Calculated properties

r²SCAN run on O-deficient site (V_O) with added N close to the a-HfO2/a-InGaZn4O7 interface, depth in a-HfO2 = 1.0 Å, relative to interface 1 (remark: one site in one model; one charge is only metastable; includes a wider rearrangement of the stack; the same calculation in HSE06 missed its lab check) finished: (+5/+4) charge transition level above the VBM of amorphous InGaZn4O7 = 1.48 eV